formula  symmetry  method  second-order elastic constant C11 [GPa]  second-order elastic constant C12 [GPa]  second-order elastic constant C13 [GPa]  second-order elastic constant C33 [GPa]  second-order elastic constant C44 [GPa]
Ba2Zn2Bi2O  P63/mmc  r²SCAN+rVV10  89.4  36.7  26.3  72.9  36.6